Calculated properties

Compound, Space group, Case, Functional, Remark, Result, experimental value
boron nitride (BN), "F-43m, No. 216", "+3.6% [001] uniaxial strain, lateral dimensions fixed", HISS, -, theoretical E_gap 6.30 eV, "unstrained BN (zincblende, F-43m): band gap 6.4 eV (300 K)"
La2SrS2H4, "I4/mmm, No. 139", -, GGA-PBEsol, -, static k value 14.5, -
InNi6W, "P4/mmm, No. 123", -, GGA-PBEsol, -, elastic tensor component C33 289.9 GPa; elastic tensor component C44 107.5 GPa; Poisson's ratio from the Hill-averaged bulk and shear moduli 0.313; longitudinal wave velocity of the polycrystalline aggregate 5.460 km s⁻¹; transverse acoustic velocity vT in polycrystalline form 2.849 km s⁻¹; elastic Debye temperature θD 414.6 K, -
Na3TeF, "Pm-3m, No. 221", -, r²SCAN+D4, without LO-TO splitting, top zone-centre optical mode 249 cm-1, -
W2CSi, "Pmc2_1, No. 26", -, r²SCAN+D3(BJ), -, DOS within ~0.2 eV of EF 0.385 states/eV per atom, -
InSc3N4, "Pm-3m, No. 221", under an applied pressure of 7.5 GPa, GGA-PBEsol, -, atomic volume 11.1 Å3/atom, -
Cu2Au3, "C2/m, No. 12", -, GGA-PBEsol, -, formation enthalpy -0.03 eV atom⁻¹, -
Zn2STe, P3m1, -1.5% uniaxial strain along [0001], r2SCAN meta-GGA, -, theoretical E_gap 0.79 eV, unstrained ZnS0.5Te0.5 (alloy): band gap 2.36 eV